We ran r2SCAN+rVV10 on Cd2BiI (space group I-42d) and found that its me* (∥ ab) is 0.050 m0 and its effective mass of electrons along the crystallographic c axis is 0.041 m0.
We ran r2SCAN+U on BaMnAsO6 (space group P312) and found that its average Bader charge of Ba is 1.71 e, its average Bader charge of Mn is 2.03 e, its average Bader charge of As is 2.88 e and its average Bader charge of O is -1.10 e.
When La₆OsO₁₂ (space group R-3) is calculated with r2SCAN, the spontaneous magnetization is 0.077 T.
When La₂Pd₆Si (space group P-3m1) is calculated with r2SCAN, the number of electrons in occupied 3p states per Si atom is 2.6 and the Si 3p-band center vs. EF (occupied states) is -4.15 eV.
When Lu₂ZnO₄ (space group Fd-3m) is calculated with r2SCAN, the bulk modulus is 143 GPa.
We ran r2SCAN on the Mössbauer hyperfine parameters of 193Ir in Ca₂Ir₂Sn (space group C2/c) and found that its isomeric shift of iridium referred to Ir metal is 1.39 mm/s.
When Y₃Ir₂AuZn₃ (space group P-62m) is calculated with r2SCAN, the real part of the dielectric function at 633 nm is -6.2 and the imaginary part of the relative permittivity at 633 nm is 15.
We ran r2SCAN on Sc₅HfP₆ (space group C2/m) and found that its bulk modulus is 110 GPa.
We ran r2SCAN on Mg₃Au₃Zn₂ (space group Immm) and found that its calculated SOC-corrected band gap is 0.00 eV.
When ThAs (space group Pm-3m) is calculated with r2SCAN, the number of electrons in occupied 6d states per Th atom is 2.7, the number of electrons in occupied 5f states per Th atom is 0.5, the Th 5f-band center vs. EF (occupied states) is -1.93 eV, the number of electrons in occupied 4s states per As atom is 1.5, the As 4s-band center vs. EF (occupied states) is -10.69 eV and the number of electrons in occupied 4p states per As atom is 3.6.
When conichalcite (CaCu(AsO₄)(OH)) is calculated with r2SCAN, the distance to the convex hull is 0.0 meV/atom, the cohesive energy Ec is 4.58 eV/atom and the theoretical density is 4.34 g cm⁻³. Experimentally, it has a density of 4.33 g/cm³ (higginsite, single crystal).
We ran r2SCAN on La₆NiRu₂ (space group C2/m) and found that its La 5d contribution to N(EF) in states per eV per La atom is 0.91, its La 4f contribution to N(EF) in states per eV per La atom is 0.071, its Ni 3d contribution to N(EF) in states per eV per Ni atom is 0.10 and its Ru 4d contribution to N(EF) in states per eV per Ru atom is 0.18.